Compound; Space group; Theory; Bulk modulus B [GPa]; experiment
GaInSc6N8; Immm; LDA; 222; -
Cr2Nb2CN; P4mm; SevenNet-0 (machine-learned potential); 257; -
Hg2AsI; R3m; PET-OMAD-S (machine-learned potential); 27; -
ordered ZnSe0.5Te0.5; P-4m2; SevenNet-l3i5 (machine-learned potential); 52; -
Mg3Si2GeN3P3; P31m; PBEsol; 87; -
Sn2TiS4Se2; Cm; SevenNet-0+D3(BJ) (machine-learned potential); 33; -
B1 lead monoselenide; -; optB88-vdW; 45; bulk modulus = 47.7 GPa (cubic, from single-crystal elastic constants)
ZnCd2MgTe2S2; P1; PET-OMat-S (machine-learned potential); 45; -
Ge3SSeTe; Cm; PET-OMAD-S (machine-learned potential); 42; -
Rh3Ag; Pm-3m; PET-OMat-S (machine-learned potential); 192; -
BaSrHfTiO6; Pmm2; r2SCAN+D3(BJ); 160; -
GaAlTe2; P3m1; PBE+D3(BJ); 26; -